First-principles data

CuAu-I ordered InGaAs2 (space group P-4m2), Zn-H pair (Zn(Ga)–H(i)), In and Ga in alternate (001) planes (the real alloy is mostly random), charge 0, atom: As with 1 Zn at 2.39 Å, 1 Ga at 2.45 Å and 2 In at 2.61 Å, 2.4 Å from the defect by r²SCAN => QTAIM atomic charge of As in the ground state -0.71 e, defect-induced change in the Bader charge on arsenic -0.02 e
zinc-blende gallium(III) arsenide, C-Se pair (C(As)–Se(As)), charge state 0 by r²SCAN => mean QTAIM charge q(As) of 4 atoms 5.2 Å from the centre of the defect -0.68 e, mean QTAIM charge q(Ga) of 2 atoms 5.8 Å from the centre of the defect 0.66 e, Q_As (Bader, single atom at r = 5.9 Å from the defect centre) -0.67 e, mean QTAIM charge q(Ga) of 2 atoms 6.4 Å from the centre of the defect 0.66 e
zinc-blende AlAs (space group F-43m), Be on Al's site, charge -1, atom: As with 1 Be at 2.31 Å and 3 Al at 2.45 Å, 2.3 Å from the defect by r²SCAN => QTAIM atomic charge of As in the ground state -1.99 e, defect-induced change in the Bader charge on arsenic 0.00 e
bare cubic TaN(100), distorted, As atom (bonded to 3 H, and to Ta of the surface) of intact adsorbed AsH3, coverage 0.65 per nm² by r²SCAN on r²SCAN+rVV10 geometries (remark: the thin slab distorts; the surface is metastable, as it has a lower form; at best metastable, as a reacted form is lower) => atoms-in-molecules (AIM) charge on As in the ground state 0.67 e, net Bader charge of the core-ionized arsenic atom, core-hole charge included 0.32 e, Bader electrons gained by the adsorbate upon core-hole creation (overestimates the charge transfer) 0.83